First-principles data

coincidence interface of Ru(0001) with bcc Ta(110), near-coincidence match 6:5, rotated through 19.5°, Ta layer strained in plane by 0.2% and -1.8%
functional: DFT-r2SCAN
remark: an idealized interface
lowest formation energy of an interfacial Ru vacancy (against bulk Ru): 2.33 eV
lowest formation energy of an interfacial Ru interstitial (against bulk Ru): 2.74 eV